Simulation summary

formula, symmetry, method, net moment [μB/atom]
CsMo₆Te₇, #148, DFT-r2SCAN, 0.0
Cu₂CdSiS₄, #7, r²SCAN+rVV10, 0.0